{"formula": "CsK2Br3 (cesium potassium bromide)", "sg": "P-3m1, trigonal", "case": "S dopant on a Br site (next to 6 K), 1 out of 12", "xc": "HISS", "remark": "doubtful", "calculated maximum gap around the Fermi energy [eV]": 2.795}
{"formula": "Ca2Pt3CuAl4", "sg": "P-4m2", "case": "neutral Al-on-Pt antisite (4-fold site), 30-atom cell, from the pure elements", "xc": "DFT-PBEsol", "remark": "doubtful: it relaxed to a cell whose proportions differ from the given one's by over 8%", "energy of formation [eV]": 1.71}
{"formula": "2H-copper aluminum oxide", "xc": "DD-r2SCANH", "calculated maximum gap around the Fermi energy [eV]": 4.047, "calculated HOMO-LUMO energy gap ΔE_HL [eV]": 4.047}
{"formula": "Li3BrI2", "sg": "Imm2, orthorhombic", "xc": "DFT-r2SCAN", "electron effective mass m* [m0]": 0.38}
{"formula": "Y6Rh4Zn3Au3", "sg": "Amm2", "xc": "DFT-r2SCAN", "mean separation ⟨d⟩ between zinc and its 10 closest neighbors [Å]": 2.999}
{"formula": "Zr4S7Se", "sg": "Cm, monoclinic", "case": "2D form, 1-layer slab", "xc": "rVV10", "directionally averaged hole effective mass (harmonic mean) [m0]": 0.258}
{"formula": "Cu4Al intermetallic", "case": "thin film exposing the (110) face, ~12 Å slab cut parallel to {210} of the cubic parent structure, with Ni occupying the outermost Cu sites", "xc": "optPBE-vdW", "D(E) averaged from about 0.2 eV below to about 0.2 eV above E_F [states/eV per atom]": 0.420}
{"formula": "CsInBr3 (cesium indium bromide)", "sg": "Fm-3m, cubic", "case": "(110) surface plane, 16.1-Å-thick slab", "xc": "DFT-PBEsol", "IP [eV]": 5.13}
{"formula": "BiGaO3 (bismuth gallium oxide)", "sg": "Pmc2_1, orthorhombic", "case": "(010) surface plane, 11.8-Å-thick slab", "xc": "HISS", "remark": "doubtful: it includes the strain energy of another functional's geometry", "E_surf [J m-2]": 1.14}
{"formula": "PdAl4Si (palladium aluminum silicide)", "sg": "I4_1/amd, tetragonal", "xc": "DFT-r2SCAN", "lattice parameter a [Å]": 5.949, "cell parameter along the c axis [Å]": 11.78}
{"formula": "In5Al3As8 (indium aluminum arsenide)", "sg": "P222, orthorhombic", "case": "neutral Al antisite on the In site (site 3 of 4), 32-atom supercell", "xc": "DFT-PBEsol", "calculated maximum gap around the Fermi energy [eV]": 0.477, "calculated HOMO-LUMO energy gap ΔE_HL [eV]": 0.477}
{"formula": "HfZrC2 (hafnium zirconium carbide)", "sg": "P-3m1, trigonal", "case": "neutral C vacancy (next to 6 Zr), 36-atom supercell", "xc": "DFT-PBEsol", "D(E) averaged from about 0.4 eV below to about 0.4 eV above E_F [states/eV per atom]": 0.177}